crystal, symmetry, theory, E_f [eV/atom]
Cu3O3Y, "P2/c, monoclinic", r2SCAN, -1.7